First-principles data

r2SCAN gives Sm$_{2}$Co$_{5}$Ga$_{2}$ [R$\bar{3}$m, #166] an E$_{form}$ of -0.2 eV/atom.

r²SCAN, quasi-harmonic to first order predicts that rock-salt tantalum(IV) carbide has a mean linear thermal expansion coefficient at 300 K from r2SCAN of 6.0 ppm/K, a mean linear CTE (300–1000 K, r2SCAN) of 7.1 ppm/K, a mode-averaged Grüneisen parameter at 300 K calculated with the r²SCAN functional of 2.14 and a thermal pressure coefficient αK_T at 300 K calculated with r²SCAN of 5.99 MPa/K. Experimentally, TaC (Fm-3m) has a linear thermal expansion coefficient of 6.29 10⁻⁶/K (293 to 1373 K).